Within PBEsol ΔSCF on r2SCAN+rVV10 geometries, a surface Co atom (bonded to 9 Co, and to Cl and Ta of the adsorbate; 0.1 Å above the adsorbate-free surface's top heavy atom) beside the adsorbed product of the step TaCl5 → TaCl4* + Cl* on Co(0001) (clean surface) (surface concentration Γ = 1.19 nm⁻²) (remark: its lab check passed, but had no case like this; its calibration, in a metal, may not carry over; the product may have lower forms; about the mean of a spin-split line) is found to have a Co 2p3/2 BE (vs. EF, one-point calibration to experiment) of 778.18 eV.

A surface Co atom (bonded to 7 Si, and to I of the adsorbate; 0.5 Å below the adsorbate-free surface's top heavy atom; one of 3 alike) beside intact adsorbed SiI4 on clean Si-Co-Si trilayer-terminated CoSi2(111) (surface concentration Γ = 0.91 nm⁻²) was studied in r2SCAN ΔSCF on r2SCAN+rVV10 geometries (remark: its lab check passed, but had no case like this; its calibration, in a metal, may not carry over; at best metastable, as a reacted form is lower), where its Co 2p3/2 BE (vs. EF, one-point calibration to experiment) equals 778.27 eV.